Simulation summary

According to DFT (r2SCAN), the (100) surface of Y2PdCuAl4 [Amm2] (ending in half a plane of Al over YCu and, on the other side, ending in half a plane of Al over Al and YPd) has an average surface energy of 1.63 J m-2 and a half the trace of the mean surface stress tensor (tensile positive) of 0.9 N/m.
According to DFT (r2SCAN), the (11-20) surface of La2Zn17 [R-3m] (ending in La2Zn5 over 2 Zn and, on the other side, ending in 2 Zn over Zn) has an average surface energy of 1.18 J m-2 and a half the trace of the mean surface stress tensor (tensile positive) of 1.1 N/m.
At the DFT (r2SCAN) level, HfTe(21-31) surface [P-6m2, no. 187] (Hf-terminated, with Te beneath and, on the other side, Te-terminated, with Hf beneath) shows an average surface energy of 0.87 J m-2 and a half the trace of the mean surface stress tensor (tensile positive) of 1.4 N/m.
At the DFT (r2SCAN) level, CsCl-type LaIn(111) surface [Pm-3m, no. 221] (La-terminated, with In beneath and, on the other side, In-terminated, with La beneath) shows an average surface energy of 0.95 J m-2 and a half the trace of the mean surface stress tensor (tensile positive) of 0.9 N/m.
At the r²SCAN+rVV10 level, Ge2SbTe4(001) surface [C2/m, no. 12] (Ge-terminated, with Te beneath and, on the other side, Te-terminated, with Sb beneath) shows an average surface energy of 0.33 J m-2 and a half the trace of the mean surface stress tensor (tensile positive) of 0.5 N/m.
According to DFT (r2SCAN), Cu2ZnSiSe2S2(111) surface [Fmm2, no. 42] (terminated by a half-occupied layer of Zn, with S beneath and, on the other side, terminated by a half-occupied layer of Zn, with Se beneath) has an average surface energy of 0.52 J m-2 and a half the trace of the mean surface stress tensor (tensile positive) of 0.0 N/m.
According to r²SCAN+rVV10, the (10-11) surface of SrZr4Se8 [R-3m] (ending in 2 Se over 2 Zr and, on the other side, ending in 2 Se over SrZr2) has an average surface energy of 0.70 J m-2 and a half the trace of the mean surface stress tensor (tensile positive) of 1.0 N/m.
According to r²SCAN+U, Sr2VO4(100) surface [Pna2_1, no. 33] (O-terminated, with SrO beneath and, on the other side, O-terminated, with Sr, SrO, SrO, VO, O, O, VO, SrO, SrO, Sr, O, SrO2, V, O, O, V and SrO beneath) (remark: The ionisation energy lies outside the usual range, so it may be wrong) has an average surface energy of 0.90 J m-2, a filled surface-state level above Ev of 0.36 eV, an energy separation of unfilled surface states below the conduction-band bottom of 0.22 eV and a half the trace of the mean surface stress tensor (tensile positive) of 0.2 N/m.
According to DFT (r2SCAN), ScZr2N3(10-11) surface [P-3m1, no. 164] (N-terminated, with Zr, N and Sc beneath and, on the other side, Zr-terminated, with N and Sc beneath) has an average surface energy of 2.11 J m-2 and a half the trace of the mean surface stress tensor (tensile positive) of 1.4 N/m.
At the DFT (r2SCAN) level, BaPdAuIn2(001) surface [P4/nmm, no. 129] (terminated by a half-occupied layer of Ba, with In beneath and, on the other side, terminated by a half-occupied layer of Ba, with Au beneath) shows an average surface energy of 0.78 J m-2 and a half the trace of the mean surface stress tensor (tensile positive) of 0.4 N/m.
At the DFT (r2SCAN) level, Ba12V4O19(110) surface [C2/m, no. 12] (Ba4O-terminated, with 2 O beneath and, on the other side, O-terminated, with 2 O beneath) shows an average surface energy of 0.65 J m-2 and a half the trace of the mean surface stress tensor (tensile positive) of 0.4 N/m.
According to DFT (r2SCAN), BaNiCuAs2(101) surface [I-4m2, no. 119] (terminated by a half-occupied layer of Ba, with Ni beneath and, on the other side, terminated by a half-occupied layer of Ba, with Cu beneath) has an average surface energy of 0.75 J m-2 and a half the trace of the mean surface stress tensor (tensile positive) of 0.8 N/m.
At the DFT (r2SCAN) level, Sr2Mg17(10-10) surface [P6_3/mmc, no. 194] (terminated by a half-occupied layer of Mg, with 2 Mg beneath and, on the other side, terminated by a half-occupied layer of Mg, with SrMg6 beneath) shows an average surface energy of 0.78 J m-2 and a half the trace of the mean surface stress tensor (tensile positive) of 0.3 N/m.
According to DFT (r2SCAN), the (0001) surface of Y5Hf3N8 [R-3m] (ending in half a plane of Y over 4 N) has an average surface energy of 2.41 J m-2 and a half the trace of the mean surface stress tensor (tensile positive) of 1.6 N/m.
According to r²SCAN+U, the (001) surface of AgNiF3 [Cmcm] (ending in AgF over F and, on the other side, ending in F over Ni) has an average surface energy of 0.69 J m-2 and a half the trace of the mean surface stress tensor (tensile positive) of 0.1 N/m.
According to DFT (r2SCAN), Rh3PtGe4(001) surface [Pm, no. 6] (Ge-terminated, with Rh, Rh, Ge, Ge and Rh beneath and, on the other side, Ge-terminated, with Pt beneath) has an average surface energy of 1.71 J m-2 and a half the trace of the mean surface stress tensor (tensile positive) of -1.1 N/m.
According to DFT (r2SCAN), Co3Ru(0001) surface [P-6m2, no. 187] (Co-terminated, with Co and Co beneath and, on the other side, Ru-terminated, with Co beneath) has an average surface energy of 2.23 J m-2 and a half the trace of the mean surface stress tensor (tensile positive) of 3.7 N/m.
According to DFT (r2SCAN), the (010) surface of Ba7Al4Ge9 [Fmm2] (ending in half a plane of Ba over Ge and, on the other side, ending in half a plane of Ba over Al) has an average surface energy of 0.81 J m-2 and a half the trace of the mean surface stress tensor (tensile positive) of 0.5 N/m.
According to r²SCAN+rVV10, TeSe(11-1) surface [P1, no. 1] (terminated by a half-occupied layer of Se, with Se and Te beneath and, on the other side, terminated by a half-occupied layer of Se, with Te, Te, Se and Te beneath) has an average surface energy of 0.29 J m-2 and a half the trace of the mean surface stress tensor (tensile positive) of 0.3 N/m.
At the r²SCAN+rVV10 level, Bi4As3S(100) surface [Pm, no. 6] (As-terminated, with S beneath and, on the other side, terminated by 2 Bi, with 2 As beneath) shows an average surface energy of 0.41 J m-2 and a half the trace of the mean surface stress tensor (tensile positive) of 1.6 N/m.
According to DFT (r2SCAN), HfAuGa(10-10) surface [P-6m2, no. 187] (terminated by a half-occupied layer of Au, with Ga beneath and, on the other side, terminated by a half-occupied layer of Au, with Hf beneath) has an average surface energy of 1.88 J m-2 and a half the trace of the mean surface stress tensor (tensile positive) of 2.8 N/m.
At the DFT (r2SCAN) level, the (110) surface plane of Sr2GaTaO6 (strontium gallium tantalate) [I4/m, no. 87] (Sr2O2-terminated, with O beneath and, on the other side, O-terminated, with GaTaO2 beneath) shows an average surface energy of 1.34 J m-2, a filled surface-state level above Ev of 0.83 eV and a half the trace of the mean surface stress tensor (tensile positive) of 2.5 N/m.
At the DFT (r2SCAN) level, the (0001) surface plane of V5Si3 (pentavanadium trisilicide) [P6_3/mcm, no. 193] (V3Si3-terminated, with 2 V beneath and, on the other side, terminated by 2 V, with V3Si3 beneath) shows an average surface energy of 2.24 J m-2 and a half the trace of the mean surface stress tensor (tensile positive) of 2.2 N/m.
According to DFT (r2SCAN), TiTaMoGa(001) surface [P4mm, no. 99] (Ti-terminated, with Mo beneath and, on the other side, Ga-terminated, with Ta beneath) has an average surface energy of 1.90 J m-2 and a half the trace of the mean surface stress tensor (tensile positive) of 2.9 N/m.